Experiment gives Al2O3 (phase not stated) a formation enthalpy of -1669.8 kJ/mol (298 K). We ran r2SCAN on Al<sub>2</sub>O<sub>3</sub> (#36) and found that its formation energy is -3.2 eV per atom. When VMoF<sub>6</sub> (#12) is calculated with r2SCAN, the mass per unit volume is 3.85 g/cm^3, the ΔE vs. competing phases is 10 meV atom⁻¹ and the cohesion energy is 4.87 eV per atom.